Computed values

According to DFT (PBEsol), Ag_1 on Zr(0001) has a shortest distance to an Zr atom at the most stable adsorption site of 2.84 Å, a vertical distance above the outermost atom of the clean surface, at the minimum-energy site of 2.08 Å, an abs(ms) of the adatom from Hirshfeld partitioning, lowest-energy adsorption site of 0.00 μ_B and a relative energy of the hcp site with respect to the fcc site of 0.045 eV.